First-principles data

Task: estimate the HSE06@PBE result for zirconium disulfide in I4_1/amd, #141.
Answer: calculated band gap 1.18 eV
When ZrS2 (P-3m1) is measured, the band gap is 1.82 eV.

Q: What does DFT-PBEsol give for In2GaAsBi2 in P3m1 (at 2 GPa)?
A: The density of states within about 0.2 eV of the Fermi level is 0.088 states/eV per atom.

Q: What does DFT-PBEsol give for tungsten triselenide in P4/ncc, #130 (-1% isotropic strain within the (001) plane)?
A: The calculated band gap is 0.25 eV.

Task: estimate the DFT-PBEsol result for W2MoSi6 in C222, #21 (remark: without LO-TO splitting).
Answer: top optical phonon 421 cm-1

Q: What does GW (G0W0 from LDA) give for titanium orthosilicate in Cmmm, #65?
A: The calculated smallest direct gap is 2.785 eV.

Task: estimate the DFT-r2SCAN result for ZrTiCo2Si4 in Pm.
Answer: volume 13.4 Å³/atom

Task: estimate the revPBE result for Pb3CdS4 in Pmmm (+2% biaxial strain in the (001) plane).
Answer: volume 26.9 Å³/atom

Q: What does MACE-MPA-0 (machine-learned potential) give for CoVO4 in Cmmm, #65?
A: The lowest optical phonon at the zone centre (negative if imaginary) is -203.4 cm⁻¹.

Q: What does HSE06@PBE give for a 2D sheet of GeBi2S2Te2 (remark: doubtful: the step to a band edge, which was taken from another method's bands, may not hold here)?
A: The calculated band gap is 0.33 eV.

Q: What does rVV10 give for Mn2SbPSe6 in R3, #146 (-2.4% isotropic strain within the (0001) plane)?
A: The strain normal to the (0001) plane is 3.791 %.

Q: What does DFT-PBEsol give for barium tellurate in F-43m, #216?
A: The density is 4.358 g/cm³, the mean distance to the nearest neighbour is 2.073 Å, the lattice constant a is 7.944 Å and the mean distance from the Te site to its 4 nearest neighbours is 1.833 Å.

Task: estimate the DFT-PBEsol result for nickel monosilicide in P6_3/mmc, #194 (wurtzite input cell).
Answer: energy of formation -0.04 eV/atom
In the lab, NiSi (Pnma) shows a formation enthalpy of -89.6 kJ/mol, or -0.464 eV/atom (298 K).